First-principles data

crystal; system; functional; remark; result
reaction Ru(PhEt)* → Ru* + PhEt* on Ru(10-15); PhEt: ethylbenzene; r2SCAN+rVV10//rev-vdW-DF2; "the same calculation in rev-vdW-DF2 missed its lab check; the barrier may be too low, as DFT didn't follow the whole path"; activation barrier from the adsorbed reactant 1.07 eV
reaction MoHCp(CO)2* → MoHCp(CO)* + CO* on Mo(110); -; optB88-vdW//rev-vdW-DF2; the same calculation in rev-vdW-DF2 missed its lab check; activation barrier from the adsorbed reactant 0.41 eV
the reaction (Cp)* → CHCHCHCHCH* on Rh(111) precovered with 3.0 I per nm²; 1.01 nm² cell; RPBE//rev-vdW-DF2; -; "activation barrier from the adsorbed reactant 1.38 eV; reverse activation barrier from the adsorbed product 0.73 eV; energy of the transition state less that on the clean surface, both relative to the gas 0.42 eV"